Simulation summary

1. low-density non-crystalline InGaZnO4 (mass density 4.75 g/cm³), O atom (bonded to 3 In and 1 Zn; 3.77 Å from the defect) at interstitial H (charge -1; as H on metal; nearest metals In at 1.9 Å, In at 2.1 Å, In at 2.8 Å, In at 2.8 Å and Zn at 2.9 Å): r²SCAN (remark: not checked against measurements; a learned potential made the glass; the structure isn't a minimum in HSE06; usually not the lowest form at this charge; without the cell's charged background, about 0.2 eV higher per unit of positive charge; with the core hole its sign may differ) initial-state O 1s core-level binding energy shift relative to the O average in the defect-free film 0.32 eV, initial-state O 1s core-level shift (CLS) from the same atom's binding energy in the pristine structure -0.28 eV